compound  space group  system  theory  remark  Sb 3d core-level shift with respect to Sb_Si in the +1 charge state [eV]  initial-state component of the Sb 3d XPS chemical shift, referenced to antimony substituting for silicon in the +1 charge state [eV]  core-hole screening contribution to the Sb 3d binding-energy shift with respect to substitutional Sb_Si with charge +1 [eV]
diamond cubic Si  Fd-3m  Sb on Si's site next to interstitial Cl, charge 0, atom: Sb with 6 Si at 2.53 to 3.04 Å and 1 Cl at 2.69 Å, part of the defect  r2SCAN ΔSCF  such values missed their lab check, which had only other elements; one k-point can split like atoms by about 0.3 eV  -1.13  -0.91  -0.22